Y4Zr2C5N (Cm) | DFT-HSE06 | calculated band gap: 0.0 eV
La2Y4SnSiC2 (I4/mmm) | DFT-r2SCAN | calculated band gap: 0.0 eV
Mo2Al (Fmmm) | DFT-HSE06 | calculated band gap: 0.0 eV
BeCd3Se4 (P-43m) | GW (G₀W₀@r2SCAN) | calculated band gap: 2.3 eV
CuCd2InS4 (I-42m) | SCAN | calculated band gap: 0.5 eV
Ta2Ti2CN3 (P3m1) | PBEsol+SOC | calculated band gap: 0.0 eV
YCuNiP2 (I-4m2), using the CaCuNiP2 cell parameters | DFT-HSE06 | calculated band gap: 0.0 eV
AuAg (Pmma) | DFT-HSE06 | calculated band gap: 0.0 eV
Cs2ZnGeTe4 (I-42m) | evGW0@PBEsol | calculated band gap: 1.9 eV
Ca2AlN4 (I4/mmm) | DFT-PBEsol | calculated band gap: 0.0 eV
Ti3PtZn2 (P4mm) | HSE03 | calculated band gap: 0.0 eV
La2H2ClI3 (P3m1), using the Y2H2ClI3 cell parameters | DD-PBE0 | calculated band gap: 4.1 eV
CdZn4S3Se2 (R3m) | DFT-HSE06 | calculated band gap: 1.8 eV
V4ZnC2P (P-6m2), using the V4AlC2P cell parameters | DFT-HSE06 | calculated band gap: 0.0 eV
Sr2RuN2 (I4/mmm) | DFT-PBEsol | calculated band gap: 0.0 eV
TiRhAl5 (P4/mmm) | DFT-HSE06 | calculated band gap: 0.0 eV
In5P2As2Sb (Imm2) | DFT-HSE06 | calculated band gap: 0.5 eV
In2AlP2As (P3m1), (0001) plane strained biaxially by -4.5% | M06 | calculated band gap: 2.2 eV
Mg2SiS4 (Fd-3m) | DD-PBE0 | calculated band gap: 2.5 eV
Ba2PdSe (R-3m) | DFT-HSE06 | calculated band gap: 1.2 eV
half-Heusler HfIrBi (F-43m) | WC | calculated band gap: 0.0 eV
wurtzite CdS (P63mc), +1.5% equibiaxial strain in (11-20), other strain components zero | B3PW91 | calculated band gap: 2.2 eV [expt.: unstrained CdS (P63mc): band gap 2.45 eV (298 K)]
Mg3Cd2HgTe6 (P3m1) | DFT-r2SCAN | calculated band gap: 0.9 eV
BaSr3Mg2Sb3As (Cm) | DFT-HSE06 | calculated band gap: 1.4 eV